Compound, Symmetry, System, Method, Remark, Mean atomic volume [Å^3/atom]
O4 Si1 Ti1, "F4̄3m, #216", "(001) biaxial strain, ε = +3%", MACE-MPA-0 (machine-learned potential), -, 21.1
Si1 Sn1, "Cm, #8", -, PBEsol, doubtful: it relaxed to a cell whose proportions differ from the given one's by over 8%, 26.7
Ge1 Pd1 Y2, "Amm2, #38", -, HSE06, -, 22.9
Ag1 O2 Y1, "C2/m, #12", -, PBEsol, doubtful: it relaxed to a cell whose proportions differ from the given one's by over 8%, 16.1